formula; space group; system; theory; remark; result
zinc-blende GaAs; F-43m; +1.5% biaxial strain in the (110) plane; PBEsol+D3(BJ); -; "ΔE vs. the undeformed cell 4.454 meV atom⁻¹; direction-averaged in-plane stress σip (positive for tension) 2.273 GPa"
Ti3Al5; Pmmm; +2% uniaxial strain along [100], other dimensions held; EAM (force field); -; "ΔE vs. the undeformed cell 3.730 meV atom⁻¹; uniaxial stress σ (positive in tension) 3.472 GPa"
MnZn; Pm-3m; ε_biax = +1% in the (110) plane; DFT-r2SCAN; doubtful; "ΔE vs. the undeformed cell 1.982 meV atom⁻¹; direction-averaged in-plane stress σip (positive for tension) 2.134 GPa"
Pt2CuAl6; I4/mmm; ε_biax = +1.5% in the (001) plane; EAM (force field); -; "ΔE vs. the undeformed cell 1.544 meV atom⁻¹; direction-averaged in-plane stress σip (positive for tension) 0.963 GPa"
Ru4GeSi3; R3; +1.5% uniaxial deformation along [0001]; MACE-MPA-0 (machine-learned potential); -; "ΔE vs. the undeformed cell 2.888 meV atom⁻¹; uniaxial stress σ (positive in tension) 4.428 GPa"
Sn5SiGe6; P31m; +2% (0001) biaxial strain, out-of-plane dimension fixed; DFT-r2SCAN; -; "ΔE vs. the undeformed cell 9.628 meV atom⁻¹; direction-averaged in-plane stress σip (positive for tension) 2.636 GPa"
hawleyite (CdS); -; ε_biax = +3% in the (111) plane; SevenNet-l3i5 (machine-learned potential); -; "ΔE vs. the undeformed cell 12.35 meV atom⁻¹; direction-averaged in-plane stress σip (positive for tension) 2.499 GPa"
LuInGa2O6; P-3m1; ε_biax = -3% in the (0001) plane; DFT-PBEsol; -; "ΔE vs. the undeformed cell 20.10 meV atom⁻¹; direction-averaged in-plane stress σip (positive for tension) -9.604 GPa"
cubic AlP; -; -1.5% uniaxial deformation along [001]; MACE-MPA-0+D3(BJ) (machine-learned potential); -; "ΔE vs. the undeformed cell 0.970 meV atom⁻¹; uniaxial stress σ (positive in tension) -1.010 GPa"
WMoO6; -; nanosheet, biaxially strained in plane by +2.4%; LDA+U; -; "ΔE vs. the undeformed cell 18.92 meV atom⁻¹; mean in-plane 2D stress (positive = tensile) 7.343 N/m"
Si9C; Imm2; sheared by +6.75% between the [001] and [010] axes; SevenNet-l3i5 (machine-learned potential); -; "ΔE vs. the undeformed cell 15.46 meV atom⁻¹; shear stress τ 3.948 GPa"
NaBiS2; I41/amd; -1.2% uniaxial deformation along [100]; DFT (LDA); -; "ΔE vs. the undeformed cell 1.702 meV atom⁻¹; uniaxial stress σ (positive in tension) -1.979 GPa"